DFT results

Crystal, Theory, Remark, Result
protonolysis channel of the gas-phase VCl4 + HN(CH3)2 reaction leading to V(N(CH3)2)Cl3 + HCl, ωB97M-V//ωB97X-D3(BJ), this method missed its lab check on activation energies, ΔH‡(298 K) relative to separated reactants on the doublet surface 22.7 kJ/mol
GeCl4 + CH3CH2OH → GeCl3OCH2CH3 + HCl (gas-phase protonolysis), PBE0-D3(BJ)//ωB97X-D3(BJ), the same calculation in ωB97M-V missed its lab check on activation energies, enthalpic barrier at 298 K from infinitely separated reactants along the singlet reaction path 56.3 kJ/mol
the gas-phase protolysis VOCl3 + CH3OH → VO(CH3O)Cl2 + HCl, r2SCAN-D4//ωB97X-D3(BJ), the same calculation in ωB97M-V missed its lab check on activation energies, enthalpic barrier at 298 K from infinitely separated reactants along the singlet reaction path 19.1 kJ/mol